Simulation summary

1. ordered Al₀.₆₂₅Ga₀.₃₇₅N in C222: HSE06 calculated direct gap Eg,dir 3.724 eV, median of the energy distribution of optical transitions 10.25 eV